First-principles data

| Compound | Case | Method | Remark | Trap energy ET − EV for the +1/0 transition, with respect to the a-InGa₃Zn₂O₈ valence band [eV] | Separation between the amorphous InGa₃Zn₂O₈ conduction-band edge and the +1/0 trap level, EC − Et [eV] | Trap energy ET − EV for the +1/0 transition, with respect to the a-Al₂O₃ valence band [eV] | Separation between the amorphous Al₂O₃ conduction-band edge and the +1/0 trap level, EC − Et [eV] |
|---|---|---|---|---|---|---|---|
| oxygen interstitial near the heterointerface of an amorphous Al₂O₃ film on amorphous InGa₃Zn₂O₈ | located 0.8 Å inside the amorphous InGa₃Zn₂O₈ layer from interface 1, coordinated by 1 O + 1 Zn at charge +1 and by 1 Al + 1 Ga + 1 Zn at charge -2 | HSE | one site in one model; this method missed its lab check | 1.69 | 1.17 | 1.44 | 4.00 |